Calculated properties

compound & symmetry & functional & bulk modulus B [GPa] \\
\hline
orthorhombic magnesium orthostannate & Pbam & r2SCAN & 149 \\
monoclinic ZnIn$_{2}$SeS$_{3}$ & P2/m & r²SCAN+rVV10 & 45 \\
NbMo3Ga2C2 & P3m1 & r2SCAN & 198 \\
VTe3 & P21/c & r²SCAN+rVV10 & 31 \\